First-principles data

Q: What does r²SCAN+SOC give for Ag substituting for Mg in MgPt2Al [I4/mmm] (1 in 8)?
A: The density of states within about 0.4 eV of the Fermi energy is 0.244 states/eV per atom.

Task: estimate the LDA result for rhodium-site iridium (13-fold site) in YSc₂Rh₃ [#123] (substituted fraction x = 1/12).
Answer: density of states within about 0.4 eV of the Fermi energy 0.459 states/eV per atom

Q: What does LDA give for a neutral Mo vacancy in MoAs2 [Cmc21] (36-atom cell)?
A: The density of states within about 0.4 eV of the Fermi energy is 0.331 states/eV per atom.

Task: estimate the r²SCAN-L result for MnFeIr2Co2Ga2 [P-4m2].
Answer: density of states within about 0.4 eV of the Fermi energy 0.367 states/eV per atom, spin polarization near E_F 50.69 % and maximum local spin moment 3.241 Bohr magnetons

Q: What does HSE06 give for a neutral vacant arsenic site (site 2 of 4) in MgPd₄As₂ [#1] (supercell size: 28 atoms)?
A: The density of states within about 0.4 eV of the Fermi energy is 0.297 states/eV per atom.

Q: What does HISS give for aluminum-site rhodium (6-fold site) in δ-Pd₂Al₃ [#164] (substituted fraction x = 1/27)?
A: The density of states within about 0.4 eV of the Fermi energy is 0.248 states/eV per atom.

Q: What does PBEsol give for carbon-site oxygen (site 2 of 2) in Zr₈C₃N₂ [#12] (substituted fraction x = 1/6)?
A: The density of states within about 0.4 eV of the Fermi energy is 0.434 states/eV per atom.

Q: What does PBEsol give for NbIrCu₄ [#216]?
A: The density of states within about 0.4 eV of the Fermi energy is 0.362 states/eV per atom.